First-principles data

formula	space group	system	method	remark	result
YbIr2	Fd-3m, No. 227	neutral V_Yb defect, 24-atom supercell	r2SCAN	-	mean outward shift of the defect site's first shell of neighbours -0.005 Å; largest shift of a host atom 0.251 Å
AgIrAu10	P-1	-	LDA	-	density of states within about 0.4 eV of the Fermi level 0.379 states/eV per atom
CsHg2InSe4	I222, No. 23	-	PET-MAD-S 1.6+D3(BJ) (machine-learned potential)	-	formation energy -0.7 eV per atom
Mg4Sc5Al	P4/mmm, No. 123	neutral Al_Mg defect (8-fold site), 40-atom supercell	r2SCAN	-	density of states within about 0.4 eV of the Fermi level 0.844 states/eV per atom
Ru3NiAl6	Amm2, No. 38	-	EV93	-	calculated band gap 0.0 eV
Hf3Co4Ge2Si2	C2/m, No. 12	Y_Hf defect (6-fold site), sublattice concentration 1/9	r2SCAN	-	lattice constant a 7.521 Å; lattice constant b 12.77 Å; lattice constant c 3.755 Å; mean distance from the doped site to its 6 nearest neighbours 2.778 Å; change in volume per atom 1.331 %
MgMnBi2S4Cl2(010) slab	C2/m, No. 12	7.7 Å thick film	r2SCAN+rVV10	not the ground state	ionization potential 5.7 eV
Mo2SSe2Te	C2/m, No. 12	-	PET-MAD-S 1.6+D3(BJ) (machine-learned potential)	without LO-TO splitting	highest zone-center phonon frequency 384 cm⁻¹
Ba2Ir3O8(110) slab	C2/m, No. 12	16.7 Å thick film	r2SCAN+D3(BJ)-ATM	-	density of states within about 0.2 eV of the Fermi level 0.485 states/eV per atom
Y3ScO6	R-3, No. 148	S_O defect (site 2 of 2), sublattice concentration 1/24	HSE06	-	lattice constant a 9.444 Å; lattice constant c 11.11 Å; mean distance from the doped site to its 4 nearest neighbours 2.622 Å; change in volume per atom 1.595 %
VRuCoGa	F-43m	(110) surface, 4.1 Å film	PBEsol+DMFT	-	largest lasting moment of a d shell in the paramagnet 0.236 μB; largest instantaneous moment of a d shell 1.858 μB; mass enhancement of the quasiparticles 1.355
NbNi2Si2(100) slab	I4/mmm, No. 139	7.2 Å thick film	LDA	-	density of states within about 0.2 eV of the Fermi level 0.804 states/eV per atom